Simulation summary

conversion of In(OH)2(NHIn(OH)2(H2O))(H2O) into In(OH)2(NH2)(H2O) and InCl(OH)2(H2O) by reaction with HCl in water, 1 mol dm⁻³ in pure water, undissociated forms, no explicit solvent; ωB97M-V/SMD//B3LYP-D4 (remark: checked against only a few measurements); reaction Gibbs energy ΔrG at 25 °C: -95.5 kJ/mol; ΔE_rxn (electronic): -75.0 kJ/mol
HCl + Ta(O)(OH)2(OTa(O)(OH)2) → Ta(O)Cl(OH)2 + Ta(O)(OH)3 (in water), 1 mol dm⁻³ in pure water, undissociated forms, no explicit solvent; r²SCAN-D4/SMD//B3LYP-D4 (remark: checked against only a few measurements); reaction Gibbs energy ΔrG at 25 °C: -13.2 kJ/mol